{"formula": "MoTeSe", "sg": "P63mc", "xc": "r²SCAN+rVV10 shifted to the HSE06 gap", "calculated excess of the optical onset over the energy gap [eV]": 0.48, "direct absorption onset at α = 10 μm⁻¹ [eV]": 1.77, "coefficient of direct absorption for 589 nm light [per μm]": 23, "theoretical maximum power conversion efficiency of a 0.5 μm thick solar cell from direct absorption [%]": 18.9}